HSE06+D3 predicts that (C3AsN3F8)3(C3AsN3IF7) (space group P1, No. 1) has an E_form of -1.24 eV per atom. r²SCAN gives Mg2GeO4 (space group Fd-3m, No. 227) a crystallographic density Dx of 4.39 g/cm³, a decomposition energy (negative if stable) of -20 meV per atom and a cohesive energy of 5.22 eV per atom. Experimentally, it has a density of 4.38 g/cm³ (spinel). r²SCAN gives the (111) surface of Pt4Ga3Ge5 (space group P-43m, No. 215) a specific surface energy of 0.84 J m-2. r²SCAN predicts that the (113) surface of Sc2TaPd9 (space group P4/mmm) has a WF of 4.64 eV. G0W0 from r²SCAN, with the vacuum from r²SCAN predicts that the (001) surface of BaSiO3 (space group P212121, No. 19) has an ionisation potential of the most stable crystal face from one-shot GW of 7.30 eV and a one-shot GW electron affinity at the most stable facet of -0.29 eV. HSE gives Sr9Bi2Te6 (space group P-4m2, No. 115) a theoretical lowest direct bandgap of 0.80 eV and a theoretical band gap with SOC of 0.30 eV. RPBE predicts that the (100) surface of Mg4Pd5Sb4 (space group P-4m2, No. 115) has an E_ads(H) from RPBE of -0.15 eV. r²SCAN predicts that Y3IrIn5 (space group P-62m, No. 189) has an E_form of -0.70 eV per atom. the study of adsorption in HSE06 (starting from r²SCAN's structures) predicts that the (010) surface of PtAl3 (space group Cmcm, No. 63) has an E_ads of CO (HSE06) of -0.94 eV. r²SCAN gives Y3AlO6 (space group Cmc21, No. 36) a crystallographic density Dx of 4.96 g/cm³, a decomposition energy (negative if stable) of 16 meV per atom and a cohesive energy of 7.03 eV per atom. r²SCANh predicts that MgBeS2 (space group I-42d, No. 122) has a net spin moment of 0.00 μ_B/atom. learned potential, on a structure that it relaxed and DFT didn't predicts that the (111) surface of Mo3Ni3C (space group Fd-3m, No. 227) has an E_ads(H) from an ML potential on its own relaxed geometry without DFT relaxation of -0.77 eV, an OH adsorption energy from a machine learning potential (structure relaxed with that potential, not DFT) of -1.09 eV and a machine-learning force field (MLFF) ΔE_ads(H) − ΔE_ads(OH) after MLFF relaxation with no DFT refinement of 0.31 eV. r²SCAN gives NdPbGe (space group Cmcm, No. 63) a crystallographic density Dx of 8.71 g/cm³, a decomposition energy (negative if stable) of 42 meV per atom and a DOS(EF) of 0.42 per eV per atom. r²SCAN gives BaCaSi4O10 (space group P4/ncc, No. 130) an E_form of -3.13 eV per atom. r²SCAN+rVV10 gives Na7TlCl8 (space group P4/mmm, No. 123) a cell volume per atom of 23.6 A^3/atom. r²SCAN predicts that a neutral V_Mn center in MnNiAl2 (space group P-3m1, No. 164) (Mn-rich) has a defect formation enthalpy ΔHf of 0.75 eV.